{"compound": "monoclinic zirconium dioxide", "space_group": "P21/c", "system": "point defect As_O, on the O site with 3 Zr neighbours at a mean 2.09 Å, net spin 0 μB at charge +7 and 1 μB at charge +6", "method": "DD-r2SCAN", "remark": "it has rearranged away from the named sites; one charge is never the lowest (negative U); an unsure charge correction; such values missed their lab check", "photon energy of vertical emission on electron capture at charge +7, if radiative [eV]": 1.11, "vertical optical ionization energy, electron to the conduction band, initial charge state +6 [eV]": 5.59}
{"compound": "indium gallium oxide (amorphous, 2 In per 1 Ga)", "system": "O atom (of a hydroxyl; neighbours In at 2.24 Å (which has 5 O), In at 2.29 Å (6 O), In at 2.37 Å (6 O); H at 0.982 Å; 0.98 Å from the defect) at interstitial H (charge -1; as a hydroxyl; nearest metals In at 2.4 Å, In at 2.5 Å, In at 2.5 Å, In at 2.9 Å and Ga at 3.2 Å)", "method": "r2SCAN meta-GGA", "remark": "not checked against measurements; a learned potential made the glass; it may ionize in a larger cell; metals trap two of the electrons, and in HSE06 such forms are almost never as stable as charge +1; includes a lasting rearrangement of the glass; without the cell's charged background, about 0.2 eV higher per unit of positive charge; with the core hole its sign may differ", "initial-state O 1s core-level shift (CLS) from the mean O binding energy in the defect-free film [eV]": 0.29, "initial-state O 1s core-level shift (CLS) from the same atom's binding energy in the pristine structure [eV]": 0.08}
{"compound": "tetragonal STO", "system": "point defect Os_Ti, net spin 2 μB at charge +2 and 3 μB at charge +1", "method": "HSE06 + one-dimensional multiphonon theory", "remark": "the carrier changes its orbital on the way; depends on the cell's size; may include a distortion of the host itself; other routes probably dominate; such values missed their lab check badly, and real capture can be far faster", "direct multiphonon electron capture cross-section at 300 K, charge state +2 [cm²]": 1.1e-18, "direct multiphonon electron capture cross-section at 150 K, charge state +2 [cm²]": 6.5e-19, "direct multiphonon electron capture cross-section at 450 K, charge state +2 [cm²]": 2.8e-18, "electron capture coefficient Cn at 300 K by direct multiphonon capture, initial charge state +2 [cm³/s]": 1.3e-11, "activation energy of the electron capture cross-section near 300 K, charge state +2 [eV]": 0.05}
{"compound": "polar orthorhombic (Pca21) HfO2 with Ca on 3.12% of the cation sites and W on 3.12% of the cation sites", "system": "stress-free, one quasi-random Hf30CaWO64 cell, single domain, axis 1 the long one and 3 along the polarization as counted from fluorite", "method": "GGA-PBEsol", "remark": "not checked against measurements", "piezoelectric tensor component d33 [pm/V]": -1.9, "piezoelectric tensor component d31 [pm/V]": -3.8, "piezoelectric tensor component d32 [pm/V]": -1.7, "piezoelectric tensor component d15 [pm/V]": -2.9, "piezoelectric tensor component d24 [pm/V]": 7.8, "effective piezoelectric coefficient d33,f of a clamped film along c [pm/V]": -3.64}
{"compound": "zinc-blende gallium(III) phosphide", "system": "Cd_Ga–V_P complex, charge +1, spin 1/2, about Cs symmetry, nucleus: Ga with 3 P at 2.32 Å, with the most spin, mean of 2 alike", "method": "r2SCAN on HSE06 geometries", "remark": "this charge is never the stable one; the isotropic part lacks core polarization; in a test radical the isotropic part was over 25% off the all-electron value", "gallium-69 contact hyperfine constant [MHz]": 90.4, "anisotropic part (A∥ − a_iso)/2 of the ⁶⁹Ga hyperfine interaction [MHz]": 34.7}
{"compound": "gas-phase reaction SiH(CH3)3 + CH3SH → SiH(CH3)2(SCH3) + CH4", "method": "ωB97X-D3(BJ)", "length of the newly formed Si–S bond in the first product [Å]": 2.13, "Mayer bond order (MBO) of the newly formed Si–S bond in the first product": 1.11, "Hirshfeld charge of Si in the first product [e]": 0.33, "H-C distance (new bond, second product) [Å]": 1.10, "Mayer bond order of the second product's new hydrogen–carbon bond": 1.00}
{"compound": "cuprite copper(I) oxide", "system": "Cl_O–Na_Cu complex, charge +1, atom: Na with 3 O at 2.14 to 2.32 Å, 1 Cl at 2.51 Å and 2 Cu at 2.61 to 2.67 Å, part of the defect", "method": "PBEsol ΔSCF on r2SCAN geometries", "remark": "such values missed their lab check, which had only other elements", "Na 1s core-level binding energy shift relative to substitutional Na on the Cu site in charge state 0 [eV]": 0.65}
{"compound": "gaseous SiMe3(acac)", "system": "name: (acetylacetonato)trimethylsilane", "method": "binary-encounter-Bethe (BEB) theory on Hartree-Fock orbitals with an ωB97M-V threshold", "remark": "this method missed its lab check", "peak total electron-impact ionisation cross-section [Å²]": 24.7}
{"compound": "ordered In0.25Al0.75P", "space_group": "P-43m", "system": "point defect Sr_Al, an ordered alloy", "method": "HSE06 hybrid DFT", "nearest-neighbor Sr-P distance (charge state +1) [Å]": 2.84, "Sr off-site displacement, q = +1 [Å]": 0.47, "nearest-neighbor Sr-P distance (charge state 0) [Å]": 2.80, "Sr off-site displacement, q = 0 [Å]": 0.38, "nearest-neighbor Sr-P distance (charge state -1) [Å]": 2.79, "Sr off-site displacement, q = -1 [Å]": 0.08}
{"compound": "single Rh interstitial in borosilicate glass containing four B per 15 Si atoms", "system": "charge +3, Fermi level at mid-gap, mean over cells' lowest sites", "method": "PBEsol on r2SCAN geometries", "remark": "not checked against measurements; the glass is a bond-switching model", "solution energy relative to bulk Rh [eV]": 10.90, "solution energy relative to an isolated Rh atom [eV]": 4.22}
{"compound": "CH2N adsorbed on Al-terminated D023-ZrAl3(110)", "method": "optB88-vdW//rev-vdW-DF2", "remark": "the same calculation in rev-vdW-DF2 missed its lab check", "formation energy referenced to gas-phase CH4, NH3 and H2 [eV]": 0.30}
{"compound": "NbSi2 (niobium disilicide)", "space_group": "P6222", "system": "H bound to the Nb vacancy", "method": "r2SCAN meta-GGA", "remark": "not checked against measurements", "base-10 logarithm of the number of vacancies per host atom needed to bind half of the hydrogen atoms at 100 °C": -7.8, "base-10 logarithm of the number of vacancies per host atom needed to bind half of the hydrogen atoms at 400 °C": -4.7, "base-10 logarithm of the number of vacancies per host atom needed to bind half of the hydrogen atoms at 800 °C": -3.3}
{"compound": "AlN(10-10) fully covered with Al-OH and N-H groups (one OH per top Al, one H per top N)", "system": "Al atom (bonded to 2 C and Cl, and to O of the surface) of intact adsorbed AlMe2Cl, coverage 1.08 per nm²", "method": "HSE06 ΔSCF on r2SCAN+rVV10 geometries", "remark": "its lab check passed, but had no case like this; the surface is metastable, as it has a lower form; its calibration, in a metal, may not carry over", "BE(Al 2p3/2) relative to E_vac of the surface prior to adsorption (single-line experimental calibration) [eV]": 77.89}
{"compound": "amorphous Y2Si2O7", "system": "one He atom, at one cell's bottleneck, in a ring of 3 Y and 3 O atoms, centred 1.88 Å from the nearest atom of the undisturbed glass, closest contact He to O 2.09 Å, at the transition state", "method": "r2SCAN+rVV10", "remark": "a learned potential made the glass; bonds of the glass change", "Bader effective charge of helium [e]": -0.04, "maximum atomic displacement of the glass [Å]": 0.95, "ΔE_strain of the amorphous host [eV]": 0.32}
{"compound": "reactant complex of the gas-phase oxidative addition Rh(C2H4)(acac) + PH3 → RhH(C2H4)(acac)(PH2)", "system": "singlet; acac: acetylacetonate", "method": "PBE0-D3(BJ)//ωB97X-D3(BJ)", "remark": "not checked against measurements", "relative enthalpy at 298 K (vs. separated reactants) [kJ mol⁻¹]": -181.1}
{"compound": "C-type yttria", "system": "vanadium dopant on an Y site, on the Y site with 6 O neighbours at a mean 2.28 Å, net spin 1 μB at charge +1 and 2 μB at charge 0", "method": "DD-r2SCAN", "remark": "the host also self-traps holes; such values missed their lab check", "vertical PL energy, valence band hole captured by the defect at q = 0 [eV]": 1.68, "vertical photoionization energy for hole emission from charge state +1 [eV]": 4.24}
{"compound": "Rh(acac)(cod) adsorbed on Rh(111) precovered with 23.5 B per nm²", "system": "1.57 nm² cell, acac: acetylacetonate, cod: 1,5-cyclooctadiene", "method": "r2SCAN+rVV10//rev-vdW-DF2", "remark": "the same calculation in rev-vdW-DF2 missed its lab check on clean surfaces; the surface itself rearranges; an adsorbed state may be short-lived; the layer has a lower arrangement that the search missed; the search may have missed a lower arrangement of the layer; the slab's lower magnetic state isn't used; it binds differently on the clean surface", "change in adsorbate binding energy from the clean surface (positive = weakened, negative = strengthened) [eV]": 0.61}
{"compound": "dissociation of adsorbed SiHCl into adsorbed SiH and Cl on the Co/Si-terminated CoSi2(110) surface", "method": "RPBE//rev-vdW-DF2", "remark": "not checked against measurements", "surface reaction energy ΔE, each adsorbate in its own cell [eV]": -0.32}
{"compound": "polar orthorhombic (Pca21) Hf0.5Zr0.5O2 with Mg on 6.25% of the cation sites and Nb on 12.5% of the cation sites", "system": "stress-free, one quasi-random Hf13Zr13Nb4Mg2O64 cell, uniform polarization reversal with the polar and spacer layers swapping roles", "method": "GGA-PBEsol", "remark": "not checked against measurements", "polarisation switching barrier [meV per formula unit]": 47.3, "reaction energy of polarization switching, E_final − E_initial, without dopant rearrangement [meV per formula unit]": 1.5, "Psp (half the switching charge along c) [μC/cm²]": 53.9}
{"compound": "one Cu adatom at the triangular-microfaceted B step of the Os(0001) surface", "method": "transition-state theory on r2SCAN+rVV10", "remark": "this method missed its lab check on barriers; only a scale, as the barrier is under 3 kT", "k_terrace per path for hopping (T = 400 °C) [s⁻¹]": 1.2e+11}
{"compound": "Al7BN8", "space_group": "Cm", "system": "point defect Cd_B, an ordered alloy", "method": "DD-RSH-CAM", "remark": "a charge may not be stable; this method missed its lab check on levels", "zero-phonon line energy E_ZPL for capture of an electron by the defect with charge 0 [eV]": 4.67, "lattice relaxation energy for electron capture by the 0 charge state [eV]": 0.71, "average phonon energy for electron capture in charge state 0 [meV]": 78, "lower limit of the Huang-Rhys parameter for electron capture at q = 0": 9.1, "classical electron capture barrier for charge state 0 [eV]": 5.56, "luminescence peak if a centre of charge 0 captures an electron radiatively [eV]": 3.97}
{"compound": "amorphous indium gallium zinc oxide with an atomic ratio of In:Ga:Zn = 1:3:6", "system": "O atom (of those within 4 Å) whose 1s level changes most at an O vacancy holding one H (charge -1; with two electrons trapped on metals)", "method": "r2SCAN ΔSCF", "remark": "not checked against measurements; a learned potential made the glass; some sites may ionize in a larger cell; some sites aren't minima in HSE06; some sites include a lasting rearrangement of the glass; most sites are probably less stable than at charge +1", "1σ width of the O 1s core-level shift (CLS) distribution for 31 sites [eV]": 0.39}
{"compound": "H/Si(100)-(2×1) at 1 ML coverage (one H on each dimerized Si)", "system": "band of the antisymmetric Mo-N stretch of N bonded to C and Mo (mixed with the C-N stretch of N bonded to C and Mo; rock of CH3 bonded to C; one mode per cell) at the reacting site after the step Si-H* + Mo(NtBu)2(NMe2)2 → Si-Mo(NtBu)2(NMe2)* + HNMe2, 1.2 nm² cell", "method": "GGA-PBEsol", "remark": "the product may have lower forms", "harmonic frequency ω [cm-1]": 1111}
{"compound": "low quartz (silicon dioxide)", "system": "S_O–Sn_Si complex, net spin 1 μB at charge +1 and 0 μB at charge 0", "method": "HISS", "remark": "such values missed their lab check", "photon energy of vertical emission on electron capture at charge +1, if radiative [eV]": 5.70, "vertical optical ionization energy, electron to the conduction band, initial charge state 0 [eV]": 8.13, "vertical PL energy, valence band hole captured by the defect at q = 0 [eV]": 0.85, "vertical photoionization energy for hole emission from charge state +1 [eV]": 3.27}